DFT results

Task: estimate the DFT (r2SCAN) result for Va_Ni× (site 3 of 5) in VNi14Ge in P4/mmm, #123 (simulation box of 32 atoms) (remark: doubtful).
Answer: mean outward shift of the defect site's first shell of neighbours -0.021 Å and largest shift of a host atom 0.033 Å

Task: estimate the DFT-LDA result for TlInB2O6 in R-3, #148.
Answer: hole mass (harmonic mean over directions) 1.447 m_e

Q: What does PET-OMat-S (machine-learned potential) give for Nb2W3Mo4 in P-3m1, #164 (remark: without LO-TO splitting)?
A: The highest zone-center phonon is 246 cm⁻¹.

Q: What does DFT (r2SCAN) give for a (1 0 0)-oriented SrMg2PtGe surface in I4mm, #107 (6.6 Å thin film)?
A: The work function is 3.3 eV.

Task: estimate the MACE-MPA-0 (machine-learned potential) result for a (0 1 0)-oriented Zr2IrZn surface in P21/m, #11 (4.3 Å thin film).
Answer: surface energy 1.5 J/m²

Task: estimate the r²SCAN+rVV10 result for Va_C× (next to 4 Hf and 2 Zr) in Hf2Zr2C3 in P-1, #2 (simulation box of 28 atoms).
Answer: density of states within about 0.4 eV of the Fermi level 0.340 states/eV per atom

Task: estimate the HISS result for Hg_Au in Au2Cu13 in P-1, #2 (1-in-4 replacement).
Answer: density of states within about 0.4 eV of the Fermi level 0.219 states/eV per atom

Q: What does AM05 give for CsRbInBiI6 in R3, #146 (remark: doubtful: it includes the strain energy of another functional's geometry)?
A: The energy of mixing from Cs2InBiI6 and Rb2InBiI6 in the R3 structure is 0.809 meV/atom.

Task: estimate the DFT (r2SCAN) result for a (0001)-oriented Pd2SnSe3 surface in P-3m1, #164 (5.0 Å thin film).
Answer: work function 4.3 eV

Q: What does DD-RSH-CAM give for MgMnBi2S4Cl2 in C2/m, #12 (remark: not the ground state)?
A: The calculated widest gap near the Fermi level is 2.717 eV, the calculated gap between filled and empty levels is 2.717 eV and the largest spin moment on one atom is 4.630 μB.

Task: estimate the HISS result for a (10-10)-oriented Pd7Cu4Ga surface in P-3m1, #164 (7.3 Å thin film) (remark: doubtful).
Answer: density of states within about 0.2 eV of the Fermi level 0.275 states/eV per atom

Task: estimate the DFT-LDA result for a (0 1 0)-oriented CoMnS3 surface in P21/m, #11 (11.4 Å thin film) (remark: doubtful).
Answer: work function 5.4 eV

Q: What does DFT (PBEsol) give for a (1 1 0)-oriented Ta2WAl surface in P4/mmm, #123 (9.4 Å thin film)?
A: The work function is 5.0 eV.

Task: estimate the SG4 result for Bi_Ca in ordered Sr0.5Ca0.5NbO3 in I-42m, #121 (1-in-4 replacement) (remark: doubtful: it includes the strain energy of another functional's geometry).
Answer: substitution energy 5.4 eV

Task: estimate the hybrid DFT (HSE06) result for YMn2B2 in I4/mmm.
Answer: density of states within about 0.4 eV of the Fermi level 0.319 states/eV per atom, spin polarisation near the Fermi level -6.92 % and largest spin moment on one atom 2.884 μB

Q: What does CAM-B3LYP give for ordered MgMnTe0.5Se1.5 in Fmm2, #42 (remark: not the ground state)?
A: The magnetic moment is 1.2 μB per atom.